First-principles data

At the HSE06 level, CuGePTe (space group R3m) shows a density of states within about 0.2 eV of the Fermi level of 0.209 states/eV per atom and a mean Fermi velocity of 4.427 10⁵ m/s.
At the r²SCAN level, SrPdAl3 (space group I4mm, tetragonal) shows a density of states within about 0.2 eV of the Fermi level of 0.416 states/eV per atom, a Drude plasma energy (mean over directions) of 5.487 eV, a Drude plasma energy (in the basal plane) of 5.507 eV, a Drude plasma energy (along c) of 5.447 eV, a resistivity times mean free path, ρλ (mean over directions) of 12.97 10⁻¹⁶ Ω m² and a resistivity times mean free path, ρλ (in the basal plane) of 12.35 10⁻¹⁶ Ω m².
At the WC level, Cu2SnSiP4 (space group I-4) shows a density of states within about 0.2 eV of the Fermi level of 0.490 states/eV per atom.
According to OFR2, Ag2In2Se3S (space group Pm, monoclinic) (+1% [010] uniaxial strain) has a density of states within about 0.2 eV of the Fermi level of 0.049 states/eV per atom, an energy relative to the unstrained cell of 0.737 meV/atom and a uniaxial stress, positive in tension of 0.390 GPa.